First-principles data

With PET-OMat-S (machine-learned potential), we obtain for tetragonal Al3CuPtCo (P4mm) (remark: without LO-TO splitting) a highest Γ-point phonon frequency of 361 1/cm.
With PET-OMAD-S (machine-learned potential), we obtain for rock salt cesium hydride (Fm-3m) (remark: without LO-TO splitting) a highest Γ-point phonon frequency of 388 1/cm.